Calculated properties

Calculations on gaseous Al(tBu)Cl2 (name: (tert-butyl)dichloroaluminium) with G0W0@ωB97X-D3(BJ)//ωB97X-D3(BJ) (remark: not checked against measurements) yield a negative of the energy of occupied level 14 relative to vacuum, counted from the highest, degenerate levels grouped of 24.8 eV, a negative of the energy of occupied level 15 relative to vacuum, counted from the highest, degenerate levels grouped of 25.2 eV and a negative of the energy of occupied level 16 relative to vacuum, counted from the highest, degenerate levels grouped of 25.3 eV.

Calculations on Cl on O's site next to Sc on Zr's site in monoclinic ZrO2 [P21/c] (charge +1, spin 1/2, on the O site with 3 Zr at a mean 2.09 Å, about C1 symmetry, nucleus: O with 4 Zr at 2.16 to 2.27 Å, 2.82 Å from the atom with the most spin) with HSE06 hybrid DFT (remark: this charge is never the stable one) yield a p-orbital spin population in the atom's PAW sphere of 0.017 electrons.

With r2SCAN meta-GGA, we obtain for an In atom (bonded to 6 O at 2.11 to 2.33 Å) in amorphous mixed oxide of indium, gallium and zinc in the atomic proportions 4:1:1 (defect-free, quenched sample 5) (remark: such values missed their lab check, which had only other elements; a learned potential made the glass; the sign means little, as η is near 1) a ¹¹⁵In NMR quadrupolar coupling parameter C_Q of -90 MHz and an EFG tensor asymmetry of 0.95.

With r2SCAN meta-GGA, we obtain for a Zn atom (bonded to 4 O; 3.82 Å from the defect) at an O vacancy with one H 2.3 Å away (charge -1; as H on metal; the missing O was bonded to 2 Ga and 1 Zn; the metals nearest to the vacant site are Zn at 1.2 Å, Ga at 1.7 Å, Ga at 2.5 Å, Ga at 3.0 Å and Ga at 3.1 Å) in amorphous Ga-Zn-O with Ga:Zn = 2:1 (remark: such values missed their lab check; a learned potential made the glass; metals trap two of the electrons) a ⁶⁷Zn quadrupolar coupling constant C_Q of 17.3 MHz and an EFG tensor asymmetry of 0.81.

With r2SCAN+rVV10 on rev-vdW-DF2 geometries, we obtain for an ordered monolayer of the thiol C7H8S (R-SH → RS* + ½ H2, R = benzyl) on unfunctionalized TiN(100) (4.48 molecules per nm², 2 per cell) (remark: this kind of calculation missed its lab check; such changes were mostly too negative) an overlayer-induced change in work function ΔW of 1.40 eV.

With binary-encounter-Bethe (BEB) theory on G0W0 levels//ωB97X-D3(BJ), we obtain for gaseous Rh(O2CH)2 (name: bis(formato)rhodium) (remark: not checked against measurements) an electron-impact TICS at 10 eV of 0.0122 Å², an electron-impact TICS at 12 eV of 0.456 Å², an electron-impact TICS at 15 eV of 1.98 Å², an electron-impact TICS at 20 eV of 4.95 Å², an electron-impact TICS at 30 eV of 9.72 Å² and an electron-impact TICS at 50 eV of 14.2 Å².

With r2SCAN meta-GGA, we obtain for an O atom (bonded to 2 Ga and 2 Zn; 3.11 Å from the defect) at interstitial H (charge -1; as a hydroxyl; nearest metals Ga at 2.4 Å, Ga at 2.6 Å, Zn at 2.7 Å, Ga at 2.8 Å and In at 3.0 Å) in amorphous mixed oxide of indium, gallium and zinc in the atomic proportions 1:4:1 (remark: such values missed their lab check; a learned potential made the glass; it may ionize in a larger cell; metals trap two of the electrons, and in HSE06 such forms are almost never as stable as charge +1) a nuclear quadrupole coupling constant C_Q of ¹⁷O of -3.85 MHz and an EFG tensor asymmetry of 0.33.

Calculations on an O atom (bonded to C and Si, and to Ru of the surface; one of 2 alike) of intact adsorbed (3-aminopropyl)triethoxysilane on bare Ru(0001) (coverage 0.63 per nm²) with PBEsol ΔSCF on r2SCAN+rVV10 geometries (remark: not checked against measurements) yield a core-level O 1s binding-energy shift (relative to O bonded to C and Si in gaseous APTES, after adding the adsorbate-free surface's work function) of 0.63 eV.

Calculations on interstitial C next to interstitial O in 4H-SiC [P63mc] (4H polytype, charge -1, Cs symmetry) with HSE06 at r2SCAN's lattice yield a C–C bond length at the defect of 1.406 Å and an oxygen–carbon bond distance in the defect center of 1.411 Å.

With ωB97M-V/SMD//B3LYP-D4, we obtain for Ge–Si bond cleavage in GeH(OH)2-SiH3 (a cluster model of SiGe) by NH2O⁻ in aqueous solution (3 further explicit waters, etchant at 1 mol/L, associative path) (remark: this method missed its lab check) a ΔG of the reactant complex vs. separated reactants (25 °C) of 0.6 kJ mol⁻¹, a ΔG_TS1 referenced to the separate reactants (Ge–O bond making and H transfer, T = 25 °C) of 20.0 kJ mol⁻¹, a free energy of intermediate 1 (adduct) at 25 °C with respect to the separated reactants of 7.1 kJ mol⁻¹, a ΔG of TS2 vs. separated reactants (Ge–Si cleavage, 25 °C) of 84.4 kJ mol⁻¹, a relative Gibbs energy ΔG of INT2 (bond cleaved, incoming group bound to the central atom, 25 °C, separated reactants as zero) of 66.6 kJ mol⁻¹ and a Gibbs free energy of TS3 (H transfer) relative to the separated reactants at 25 °C of 79.1 kJ mol⁻¹.

With LAK on r2SCAN geometries, we obtain for a Zn atom (bonded to 4 O; 3.90 Å from the defect) at an O vacancy holding two H (charge 0; as two H on metals; the missing O was bonded to 4 Zn; nearest metals Zn at 1.7 Å, Zn at 2.0 Å, Zn at 2.5 Å, Zn at 3.1 Å and Zn at 3.4 Å) in amorphous In-Zn oxide (In:Zn = 1:3) (remark: such values missed their lab check; a learned potential made the glass; includes a lasting rearrangement of the glass) a ⁶⁷Zn quadrupolar coupling constant C_Q of -24.0 MHz.

Calculations on the reaction of the F⁻ anion with ScCl2(H2O)–OSc(OH)2(H2O) (model compound for Sc2O3) that cleaves the Sc–O linkage in water (3 further explicit waters, etchant at 1 mol/L, an alternative to the lowest path found, a path on which the metal first binds the new group) with ωB97M-V/C-PCM//B3LYP-D4 (remark: this method missed its lab check; the metal has fewer neighbors than in many solids, so may react far more easily than its film; the metal may hold too few waters; ωB97M-V's barriers on metals are below measured ones; forms with a further bridge, which can be much lower, were left out) yield a largest free energy barrier at 25 °C measured from the reactants or any preceding minimum of 65.0 kJ mol⁻¹.